First-principles data

compound	case	method	remark	O-La bond distance [angstrom]	distance from surface O to the bonded Mo atom of the adsorbate [angstrom]
adsorbate-free hexagonal La2O3(0001)	surface O atom (bonded to La, and to Mo of the adsorbate; 1.8 Å above the adsorbate-free surface's top heavy atom) beside the adsorbed product of the step MoO2Cl2 → MoO2Cl* + Cl*, coverage 0.83 × 10¹⁴ cm⁻²	r²SCAN+rVV10	the product may have lower forms	2.44	1.76